Calculated properties

formula & symmetry & functional & D_calc [g/cc] & average distance from each atom to its closest neighbor [Å] & a [Å] & b [Å] & lattice parameter c [Å] & ∠(a, c) of the conventional cell [degrees] \\
\hline
LaYTl2Te4 & P2/m, No. 10 & r2SCAN meta-GGA & 6.495 & 3.227 & 7.906 & 4.560 & 8.546 & 107.9 \\